crystal & symmetry & functional & mixing energy relative to Nb$_3$AsP$_2$ and Ta$_3$AsP$_2$ in the Fdd2 structure [meV/atom] \\
\hline
Ta2NbAsP2 & Cc & r2SCAN+SOC & -0.371 \\